DFT results

compound	case	method	remark	C_Q (e²qQ/h) of ¹⁷O [MHz]
amorphous-phase InGaZnO4	O atom (bonded to 2 In, 1 Ga and 1 Zn at 1.95 to 2.27 Å), defect-free, melt-quenched sample 6	r2SCAN with semicore states	such values missed their lab check; a learned potential made the glass	1.53